crystal & space group & theory & remark & ΔE_mix vs. P63mc AlN and P63mc BN [meV atom⁻¹] \\
\hline
Al2BN3 & Cmc21 & LDA & doubtful: it includes the strain energy of another functional's geometry & 149.9 \\